DFT results

* Hf5ZrMnZn5 [Imm2]: HSE06 (remark: doubtful: it includes the strain energy of another functional's geometry) formation energy -0.1 eV per atom
* Ru2Rh4CoCu [C222]: PBEsol formation energy 0.1 eV per atom
* CoPS [Pmn21]: HSE06 formation energy -0.6 eV per atom
* Mg2HfPO6 [R3]: r2SCAN formation energy -2.7 eV per atom
* PdCu2Cd2 [R-3m]: LDA formation energy -0.1 eV per atom
* C12H10Cl2HgN2O4 [P-1]: LDA (remark: doubtful: it includes the strain energy of another functional's geometry) formation energy -0.4 eV per atom
* Nb10Cr [C2/m]: MACE-MPA-0 (machine-learned potential) formation energy 0.0 eV per atom
* BiAs7Te12 [Pm]: r2SCAN+D3(BJ)+SOC (remark: doubtful: it includes the strain energy of another functional's geometry) formation energy 0.0 eV per atom
* L21 ZrCo2Sn: WC formation energy -0.4 eV per atom
* MgZnHg4S2Se4 [Cm]: HSE06 formation energy -0.6 eV per atom
* Cu2NiSn3 [Cmmm]: BEEF-vdW formation energy 0.0 eV per atom
* Sr2ScIn3O8 [R-3m]: MACE-MPA-0 (machine-learned potential) formation energy -2.4 eV per atom
* Sn2ZnN [P63/mmc]: MS0 formation energy 0.4 eV per atom
* IrGa2O6 [Pnnm]: MS0 (remark: doubtful: it includes the strain energy of another functional's geometry) formation energy -1.3 eV per atom
* U2NiHgSn2 [P-6m2]: PBEsol formation energy 0.0 eV per atom
* SrMn2O8 [P-3m1]: r2SCAN+D3(BJ) formation energy -1.7 eV per atom
* HfMo3Se2Te6 [P3m1]: HSE06 (remark: doubtful: it includes the strain energy of another functional's geometry) formation energy -0.5 eV per atom
* Ti3TaCN [Amm2]: HSE06 (remark: doubtful: it includes the strain energy of another functional's geometry) formation energy -1.1 eV per atom
* Zr3TiTa2Ge4 [Amm2]: PET-MAD-S 1.6 (machine-learned potential) formation energy -0.7 eV per atom
* Nb5Al2C2N [R-3m]: r2SCAN formation energy -0.7 eV per atom
* Sr2Rh2GeSi [P4mm]: r2SCAN formation energy -0.8 eV per atom
* Ba2PbGeO6 [P4/mmm]: PBEsol formation energy -2.0 eV per atom
* Mn2AgSnTe4 [I-42m]: LDA (remark: doubtful: it includes the strain energy of another functional's geometry) formation energy 0.3 eV per atom
* PtAsS [P213]: r2SCAN formation energy -0.5 eV per atom
* Mo4Co2NiAg [Pmm2]: HSE06 (remark: doubtful: it includes the strain energy of another functional's geometry) formation energy 0.5 eV per atom
* Zr2CdN [Cmcm]: N12 formation energy -1.0 eV per atom
* Ni3Se2 [Cmcm]: PBEsol formation energy -0.2 eV per atom [lab value: Ni3Se2 (R32): formation enthalpy = -179.5 kJ/mol (298.15 K, direct reaction calorimetry)]
* VCoSi [F-43m]: r2SCAN formation energy -0.5 eV per atom
* RuAsP [P2/m]: SCAN+rVV10 formation energy -0.6 eV per atom
* MnFe2Si3 [Cmmm]: r2SCAN formation energy -0.2 eV per atom
* Pd6NiAl2 [Fmmm]: LDA (remark: doubtful: it includes the strain energy of another functional's geometry) formation energy -0.6 eV per atom
* VPt2S3Se3 [Cm]: rev-vdW-DF2 formation energy -0.5 eV per atom